formula  space group  method  remark  net magnetization [Bohr magnetons per atom]
NaAgCu2O4  C2/m  hybrid DFT (HSE06)  -  0.00
MgAl3ON3  Pmn21  DFT (r2SCAN)  -  0.00
Cu2BeSnTe4  I-4  HSE06+D3  -  0.00
MgCdO2  R-3m  r2SCANh  -  0.00
Sr9Pb3Cu6Sn6Sb2Se32  R3  DFT (r2SCAN)  -  0.00
TiCrSi4  F222  DFT (r2SCAN)  -  0.00
Pa2AlGe5  P4/mmm  DFT (r2SCAN)  -  0.00
Ca3NdCu2Al2O10  P21  DFT (r2SCAN)  4f moments left out  0.00
chalcopyrite ZnGeP2  I-42d  r2SCANh  -  0.00
YAuS2  R-3m  DFT (r2SCAN)  -  0.00
HfMnCo4Al2  P4/mmm  DFT (r2SCAN)  -  0.63
Bi2Sb  P-3m1  r2SCAN+rVV10  -  0.00
HgCd4Te5  R3m  r2SCAN+rVV10  -  0.00
CoGa  R-3  DFT (r2SCAN)  the magnetic order is undecided  0.18
LaHTe  P-6m2  DFT (r2SCAN)  -  0.00
Cu6AgZn6  I4/mmm  DFT (r2SCAN)  -  0.00